r2SCAN on r2SCAN+rVV10 geometries predicts that a surface Mo atom (bonded to 10 Mo, and to Cl and Al of the adsorbate; 0.1 Å above the adsorbate-free surface's top heavy atom; one of 2 alike) beside reacted AlMeCl2 (split into CH3Al (on Mo) and 2 × Cl (on Mo)) on uncovered (110) face of molybdenum (coverage 0.89 per nm²) (remark: other products may be lower) has an initial-state Bader charge of Mo (no core hole) of -0.10 e, a Mo Bader charge (core-hole state, incl. hole charge) of -0.53 e and a full span of initial-state Mo 3d5/2 XPS shifts within the set of like atoms (highest − lowest) of 0.13 eV.

r²SCAN gives Mo on Al's site in Ni2Al3 (space group P-3m1) (the lowest of the inequivalent sites) a net Bader charge of molybdenum of 0.37 e, a Mo site moment, m(Mo) of 0 Bohr magnetons, a relaxation volume of 3.0 Å3, a shortest molybdenum-nickel distance of 2.41 angstrom and a shortest molybdenum-aluminum distance of 2.77 angstrom.

r2SCAN on r2SCAN+rVV10 geometries predicts that a Mo atom (bonded to 8 C, and to 4 W of the surface) of intact adsorbed Mo(C6H6)2 on bare W(110) (coverage 0.88 per nm²) (remark: partly dissociated, with a bond stretched by over 18%) has an initial-state Bader charge of Mo (no core hole) of 0.72 e, a Mo Bader charge (core-hole state, incl. hole charge) of 0.30 e and a Bader electron gain ΔN of the adsorbate in response to core ionization (overestimates the transferred charge) of 1.16.

r2SCAN on r2SCAN+rVV10 geometries gives a Mo atom (in F6Mo; bonded to 6 F, and to Ge of the surface) of reacted MoF6 (split into F5Mo (on Ge) and F (on Si)) on Si0.5Ge0.5(100), with OH on each dimer's Si and H on its Ge, on alternate sides of the row (coverage 0.82 per nm²) (remark: one random arrangement of the alloy; other products may be lower) an initial-state Bader charge of Mo (no core hole) of 2.60 e.